- acetic acid adsorbed on bare α-quartz SiO2(0001), closed by siloxane bridges, molecularly adsorbed at 0.70 per nm²: rev-vdW-DF2//r²SCAN+rVV10 (remark: not checked against measurements) energy of adsorption, negative when adsorption is favorable -0.30 eV